Simulation summary

[ωB97X-D3(BJ)] prereactive complex in the gas-phase abstraction reaction of TaI5 with GeH3 forming TaI4 and GeH3I, multiplicity: doublet: integrated spin density on the atoms of reactant 1 = 0.13
[ωB97X-D3(BJ)] transition state of the gas-phase ligand exchange MoCp2Cl2 + AlH3 → MoHCpCl2 + AlH2Cp, triplet pathway, step 2 of 2: integrated spin density on the atoms of reactant 1 = 1.91
[ωB97X-D3(BJ)] intermediate of the gas-phase ligand exchange Cu(acac)2 + Al(C2H5)3 → Cu(C2H5)(acac) + Al(C2H5)2(acac), doublet, with both the old and the new bonds; acac: acetylacetonate: integrated spin density on the atoms of reactant 1 = 0.89
[ωB97X-D3(BJ)] prereactive complex in the gas-phase abstraction reaction of Ti(CH3)Cl3 with NH2 forming Ti(CH2)Cl3 and NH3, multiplicity: doublet: integrated spin density on the atoms of reactant 1 = 0.48